DFT results

Task: estimate the LDA result for FeCoNi (Imm2) (+3% uniaxial strain along [010]) (remark: doubtful).
Answer: average DOS within approximately ±0.2 eV of the Fermi level 1.514 states/eV per atom and near-E_F spin polarization -19.60 %

Task: estimate the revPBE result for tetragonal Al2NiRu (P4/mmm) ([100], [001] shear strain component = +3%).
Answer: average DOS within approximately ±0.2 eV of the Fermi level 0.344 states/eV per atom and average Fermi velocity 5.321 10⁵ m/s

Q: What does PBE give for monoclinic TiW3 (P2/m)?
A: The average DOS within approximately ±0.2 eV of the Fermi level is 0.854 states/eV per atom.

Q: What does LAK give for orthorhombic AgCuInNi (Pmmm)?
A: The average DOS within approximately ±0.2 eV of the Fermi level is 0.409 states/eV per atom and the average Fermi velocity is 6.666 10⁵ m/s.

Task: estimate the vdW-DF-C09 result for a sheet of Mo3SnTe8.
Answer: average DOS within approximately ±0.2 eV of the Fermi level 0.459 states/eV per atom

Task: estimate the r²SCAN result for La2CoAlO6 (P4/mmm) (remark: doubtful).
Answer: average DOS within approximately ±0.2 eV of the Fermi level 0.173 states/eV per atom and near-E_F spin polarization 64.82 %

Q: What does r²SCAN give for hexagonal ordered Co2Ge0.5Si0.5 (P-6m2)?
A: The average DOS within approximately ±0.2 eV of the Fermi level is 0.812 states/eV per atom.

Q: What does PBEsol give for Pd3Ir (C2/c)?
A: The average DOS within approximately ±0.2 eV of the Fermi level is 1.502 states/eV per atom.

Q: What does LDA give for orthorhombic N3NbTiZr (Imm2)?
A: The average DOS within approximately ±0.2 eV of the Fermi level is 0.404 states/eV per atom.

Task: estimate the AM05+SOC result for cubic AuIn2 (Fm-3m).
Answer: average DOS within approximately ±0.2 eV of the Fermi level 0.352 states/eV per atom and average Fermi velocity 10.88 10⁵ m/s

Task: estimate the PBE result for cubic iron monosilicide (Fm-3m) (remark: not the ground state).
Answer: average DOS within approximately ±0.2 eV of the Fermi level 1.455 states/eV per atom, average Fermi velocity 2.586 10⁵ m/s, near-E_F spin polarization -61.61 %, largest on-site spin moment 1.412 μB and energy relative to the P213 phase 772.6 meV/atom

Q: What does PBE give for trigonal CGaGeTa (P3m1) (under biaxial strain of -2% in the (0001) plane)?
A: The average DOS within approximately ±0.2 eV of the Fermi level is 0.407 states/eV per atom, the strain energy is 9.759 meV/atom and the average in-plane stress (tensile positive) is -4.413 GPa.

Q: What does LAK give for monoclinic In2Ni3Sb2 (C2/m) ([100], [010] shear strain component = +4.5%)?
A: The average DOS within approximately ±0.2 eV of the Fermi level is 0.437 states/eV per atom.

Task: estimate the LDA result for Pd3Ge (Fm-3m) (at 15 GPa).
Answer: average DOS within approximately ±0.2 eV of the Fermi level 0.446 states/eV per atom and average Fermi velocity 7.474 10⁵ m/s

Q: What does revPBE give for hcp Ta (P63/mmc)?
A: The average DOS within approximately ±0.2 eV of the Fermi level is 1.339 states/eV per atom.

Q: What does PBE give for rhombohedral In2MnNi4Sc (R-3m) (under biaxial strain of +1.5% in the (0001) plane, other dimensions fixed)?
A: The average DOS within approximately ±0.2 eV of the Fermi level is 0.632 states/eV per atom, the near-E_F spin polarization is -22.74 %, the largest on-site spin moment is 3.667 μB, the strain energy is 5.784 meV/atom and the average in-plane stress (tensile positive) is 4.116 GPa.